Compound & Symmetry & System & Method & Surface energy [J/m²] \\
\hline
Y$_3$PdZn$_3$Si$_2$(10$\bar{1}$0) & P$\bar{6}$2m, hexagonal & 11.7 Å thick film & r2SCAN meta-GGA & 1.48 \\